First-principles data

WTe2, Se substituting for Te in a sheet, 7.14% Se
functional: TPSS
remark: doubtful
ionization potential: 4.82 eV

Au₉Mg₂ (C2/m), (001) face, film 12.4 angstroms in thickness
functional: DFT-r2SCAN
work function φ: 4.77 eV

CsCl-type RuSi, Pt_Si, 1 out of 16
functional: DFT-r2SCAN
remark: doubtful
substitutional energy: 2.36 eV

AlCa₃Na₃Sb₄ (P6₃mc), Lu_Ca, 1 out of 12
functional: DFT-HSE06
remark: doubtful
total spin magnetic moment of the cell: 0.500 μ_B
maximum spin magnetic moment on a single atom: 0.095 μ_B

In₈Co (P31m)
functional: DFT (LDA)
near-Fermi-level density of states (DOS, window half-width ≈ 0.4 eV): 0.529 states/eV per atom

NiCo₂ (I4/mmm)
functional: optPBE-vdW
magnetization M: 1.25 Bohr magnetons per atom

Mg₂Ge (P-62m), (10-10) face, film 6.2 angstroms in thickness
functional: DFT-HSE06
calculated VBM–CBM gap: 0.00 eV
experiment: bulk Mg2Ge (antifluorite, Fm-3m): band gap = 0.54 eV (298 K)

ZnNi₂Co (I4/mmm)
functional: SOGGA
magnetization M: 0.59 Bohr magnetons per atom

BeHgS2 (I-42d), (110) surface, 7.7 Å film
functional: DFT-PBEsol
calculated VBM–CBM gap: 2.13 eV

CaRh2GeP (I4mm)
functional: PBEsol+DMFT
calculated VBM–CBM gap: 0.00 eV

Ti₄C₃Bi (P6₃/mmc), N_C (site 1 of 2), x_N = 4.17%
functional: DFT (LDA)
near-Fermi-level density of states (DOS, window half-width ≈ 0.4 eV): 0.496 states/eV per atom

In₂YBa (P4/mmm), (110) face, film 13.8 angstroms in thickness
functional: DFT-r2SCAN
specific surface energy: 0.67 J/m2

Ti2VC (P63/mmc), neutral C vacancy, 32-atom cell, from the pure elements
functional: r²SCAN+rVV10
remark: doubtful: the cells may differ in a second way, such as a distortion that only some of them made, so their differences needn't come from the stated change
energy of formation: 2.08 eV

ZnNiRhTa (I-4m2), Ti_Ta, 1 out of 8
functional: DFT-r2SCAN
a-axis lattice constant: 3.877 Å
c-axis length: 7.241 Å
average of the 12 shortest interatomic distances from the doping site: 2.673 Å
relative variation of the volume per atom: -0.487 %

Al₅Ag (P-3m1), (10-10) face, film 12.4 angstroms in thickness
functional: DFT (LDA)
remark: doubtful: it includes the strain energy of another functional's geometry
specific surface energy: 1.08 J/m2

scrutinyite-type SnO₂, (110) face, film 7.3 angstroms in thickness
functional: DFT-PBEsol
E_vac − E_CBM: 5.90 eV
experiment: SnO2 (P42/mnm): electron affinity = 4.9 eV

CoPTe (Pca2₁), (010) face, film 11.6 angstroms in thickness
functional: TM
E_vac − E_CBM: 4.52 eV

ZrMgO₃ (R-3)
functional: MACE-MPA-0 (machine-learned potential)
volume: 12.1 Å^3/atom

MgHg2Zn2Se5 (I-4m2), (100) surface, 4.2 Å film
functional: DFT-HSE06
calculated VBM–CBM gap: 2.52 eV

CuAg₂ (P4/nmm), (100) face, film 9.9 angstroms in thickness
functional: DFT-HSE06
calculated VBM–CBM gap: 0.00 eV

SrGe2I6, neutral Ge-on-I antisite (next to 1 Ge and 2 Sr) in a sheet, 27-atom cell, from the pure elements
functional: GAM
remark: doubtful: it includes the strain energy of another functional's geometry
energy of formation: 3.90 eV

CrLiSe₂ (R-3m), (11-20) face, film 11.0 angstroms in thickness
functional: r²SCAN+rVV10
specific surface energy: 1.02 J/m2

Al₈CuPtRh₂ (C222), neutral Al_Cu, pure-element reservoirs, 48-atom supercell
functional: DFT-PBEsol
remark: doubtful
energy of formation: 0.59 eV

Ti2Fe (I4/mmm), (100) surface, 8.9 Å film
functional: EAM (force field)
specific surface energy: 1.84 J/m2